Crystal  Symmetry  System  Theory  Cell volume per atom [Å3/atom]
SrMo2SnAs6  P-1  no spin  r2SCAN  21.7